Computed values

Within GGA-PBEsol, a (100) slab of SrRhZn in P4/nmm, No. 129 (9.0 Å thick film) is found to have a calculated VBM–CBM gap of 0.00 eV. Within HSE, neutral Mo$_{\mathrm{i}}$ in ordered W$_{0.5}$Mo$_{1.5}$C in P2, No. 3 (supercell size: 24 atoms, reference: pure elements) (remark: doubtful: it includes the strain energy of another functional's geometry) is found to have an E$_{form}$ of 6.01 eV. Within GGA-PBEsol, neutral V$_{\mathrm{Sn}}$ in Ag$_2$SnGeTe$_4$ in Fmm2, No. 42 (32-atom supercell) is found to have an electronic DOS in a window of about ±0.4 eV centered on the Fermi energy of 0.388 states/eV per atom. Within SOGGA11, V substituting for Sn in MgSnN2 in Pna21 (1 in 8) is found to have a ΔE$_{sub}$ of -1.50 eV. Within GGA-PBEsol, CsHg$_2$TlTeSe$_3$ in P1, No. 1 is found to have an optical absorption threshold at 10 per micron of 1.746 eV, a reflectivity R(λ = 589 nm) of 34.50 %, a refractive index n (λ = 589 nm) of 3.365, an extinction coefficient k at 589 nm of 1.223, a refractive index n (λ = 193 nm) of 1.509 and an extinction coefficient k at 193 nm of 1.609. Within DFT-LDA, K$_4$Mg$_4$As$_2$BiSb in I4mm, No. 107 is found to have a V/N of 28.1 A^3/atom. Al$_{\mathrm{Ge}}$ (site 1 of 5) in Ti$_4$GaGe$_7$ in C2, No. 5 (1 of 28 replaced) was studied in WC (remark: doubtful: it includes the strain energy of another functional's geometry), where its ΔE$_{sub}$ equals 0.04 eV. Within HSE, the (100) surface of Ga5NAs4 in Imm2 (5.8 Å film) is found to have an electron affinity (EA) of 4.37 eV. P substituting for Cu in chalcopyrite CuBSe2 in I-42d (1 in 8) was studied in DFT-LDA, where its calculated E$_{LUMO}$ − E$_{HOMO}$ equals 0.889 eV. Zr$_2$V$_2$MoIr in Cmcm, No. 63 was studied in r²SCAN, where its ΔE$_f$ equals -0.46 eV per atom. A (110) slab of WPd$_2$Ag in P4/mmm, No. 123 (3.9 Å thick film) was studied in GGA-PBEsol, where its calculated VBM–CBM gap equals 0.00 eV. Within HSE, Ba$_2$Pd$_6$SiAs in R$\bar{3}$m, No. 166 (remark: doubtful: it includes the strain energy of another functional's geometry) is found to have a ΔE$_f$ of -0.87 eV per atom. Al$_4$InGaP$_4$As$_2$ in Cm, No. 8 was studied in MACE-MPA-0 (machine-learned potential), where its Hill shear modulus equals 39.09 GPa, its VRH Young's modulus equals 101.7 GPa, its maximum phonon frequency at Γ (simulation cell) equals 423.6 cm⁻¹, its enthalpy of mixing ΔH$_{mix}$ from the Cm end members In$_5$GaP$_4$As$_2$ and Al$_5$GaP$_4$As$_2$ equals 6.898 meV atom⁻¹, its isotropic Poisson ratio (VRH) equals 0.301 and its empirical-model Hv equals 5.903 GPa. Within GGA-PBEsol, a (10$\bar{1}$0) slab of CaCuIn in P$\bar{6}$2m, No. 189 (12.7 Å thick film) is found to have a calculated VBM–CBM gap of 0.00 eV. Within GGA-PBEsol, Sr2CoPtO6 in I4/m is found to have a lowest zone-center optical phonon frequency (negative if imaginary) of -123.7 cm⁻¹. Pd$_{\mathrm{Co}}$ in Ir$_2$CoPt in P4mm, No. 99 (1 of 8 replaced) was studied in r²SCAN, where its electronic DOS in a window of about ±0.4 eV centered on the Fermi energy equals 0.985 states/eV per atom, its electron spin polarization in an energy window around E$_F$ equals -13.99 %, its net magnetic moment of the simulation cell (spin only) equals 12.74 μB and its highest spin magnetic moment among all atomic sites equals 1.990 μB. Hf$_2$Se$_3$ in C2/c, No. 15 was studied in GGA-PBEsol, where its Debye temperature from elastic wave velocities equals 278.1 K. Within DD-RSH-CAM, Ga$_3$AlB$_4$N$_8$ in P3m1, No. 156 is found to have a calculated width of the largest electronic gap close to E$_F$ of 5.083 eV and a calculated E$_{LUMO}$ − E$_{HOMO}$ of 5.083 eV. Pb$_{\mathrm{In}}$ in Sc$_4$InAlN$_6$ in Pmm2, No. 25 (1 of 4 replaced) was studied in r²SCAN, where its lattice parameter a equals 3.154 Å, its lattice parameter b equals 4.516 Å, its c lattice constant equals 9.441 Å, its mean dopant-site bond length (CN = 6) equals 2.273 Å and its lattice volume change on a per-atom basis equals 0.758 %. Within MGGAC, a 2D sheet of Ta$_3$TeI$_7$ in P6$_3$mc, No. 186 (layer count 2) (remark: doubtful) is found to have an electron affinity (EA) of 5.49 eV. LiFePb$_2$O$_6$ in R3, No. 146 was studied in AM05, where its electronic DOS in a window of about ±0.4 eV centered on the Fermi energy equals 0.322 states/eV per atom, its electron spin polarization in an energy window around E$_F$ equals -65.83 % and its highest spin magnetic moment among all atomic sites equals 1.371 μB. Ti$_5$TaIr$_2$ in P$\bar{4}$m2, No. 115 was studied in HSE12s, where its electronic DOS in a window of about ±0.4 eV centered on the Fermi energy equals 0.826 states/eV per atom. Within r²SCAN, Be$_{\mathrm{Ga}}$ in SC16 GaAs in Pa$\bar{3}$, No. 205 (1 of 32 replaced) is found to have a ΔE$_{sub}$ of 0.53 eV. Neutral V$_{\mathrm{Pt}}$ in ZrPtGa in P6$_3$/mmc, No. 194 (supercell size: 36 atoms, reference: pure elements) was studied in PET-MAD-S 1.6 (machine-learned potential), where its E$_{form}$ equals 2.46 eV.